First-principles data

With r²SCAN+D4, we obtain for 2Ha-tantalum diselenide a formation energy of -0.94 eV/atom.
With r2SCAN, we obtain for La₂SmO₄I (space group No. 123) a volume of 20.3 Å³/atom.